{"formula": "hydrogen-passivated (2×1) reconstruction of the silicon (001) surface, outside the reaction site", "case": "reaction GeCl4(g) → GeCl3* + Cl* (dissociative adsorption; GeCl3 goes to the Ge atom and Cl to the Si atom) at the two atoms of one dimer (bare Si and bare Ge), cell cross-section 2.36 nm² parallel to the surface", "xc": "transition-state theory on r2SCAN+rVV10", "remark": "this method missed its lab check on barriers", "log₁₀ of the first-order rate constant for reaction from the adsorbed state, in s⁻¹, at 800 °C": 11.8, "log₁₀ of the first-order rate constant for reaction from the adsorbed state, in s⁻¹, at 1000 °C": 11.9}
{"formula": "NH2-terminated α-cristobalite SiO2(101) (4.9 groups per nm²)", "case": "reaction N-H* + SiCl4 → N-SiCl3* + HCl (first ligand exchange), calculated in a cell of 1.63 square nanometers", "xc": "transition-state theory on HSE06-D3(BJ)//r2SCAN+rVV10 with a ωB97M-V cluster correction", "remark": "r2SCAN+rVV10 missed its lab check on barriers; the surface is metastable, as it has a lower form", "log10 of the first-order rate constant in s⁻¹ for barrier crossing from the adsorbed state at 300 °C": 10.7, "log10 of the first-order rate constant in s⁻¹ for barrier crossing from the adsorbed state at 400 °C": 11.0}
{"formula": "Si(100)-(2×1), with one Cl on each dimer atom", "case": "etch step Cl(g) → Cl (on the site's own Si), with the surface's Ge-Si (the named bond) parted (the first reaction of Cl• near the Si-Ge back bond of (*Ge)(*Si)SiCl2; once the site has reacted with 1 Cl2; Ge in place of one of the site's Si neighbours), 1.18 nm² cell", "xc": "transition-state theory on rev-vdW-DF2//r2SCAN+rVV10", "remark": "r2SCAN+rVV10 missed its lab check on barriers; another bond may react more easily; includes the strain of a crowded layer; semilocal DFT tends to lower or remove radicals' barriers; the path was followed in a higher electronic state; the saddle may be that of another motion", "log10 of the first-order rate constant in s⁻¹ for reaction of the adsorbed reactant at 25 °C": 11.4, "log10 of the first-order rate constant in s⁻¹ for reaction of the adsorbed reactant at 250 °C": 11.7, "log10 of the first-order rate constant in s⁻¹ for reaction of the adsorbed reactant at 600 °C": 11.9}
{"formula": "otherwise H-covered 4H-SiC(000-1) with bilayer steps", "case": "reaction SiH2Cl* + H* → SiH2* + HCl(g) (elimination from an adsorbed fragment; the group's Cl leaves with the other site's H, and its Si atom bonds to that site) at an atom of a step's edge and the lower terrace's nearest (Si-SiH2Cl and C-H), 2.62 nm² cell", "xc": "transition-state theory on RPBE//r2SCAN+rVV10", "remark": "not checked against measurements", "log10 of the rate constant in s⁻¹ at 1100 °C": 1.7, "log10 of the rate constant in s⁻¹ at 1350 °C": 3.5, "log10 of the rate constant in s⁻¹ at 1600 °C": 4.8}